KSnH in P21/m was studied in PBEsol (remark: doubtful), where its hole mass (harmonic mean over directions) equals 0.393 m_e.